[r2SCAN+rVV10] Zn₂Ge₂As₃P (space group C2): magnetic moment = 0.00 Bohr magnetons per atom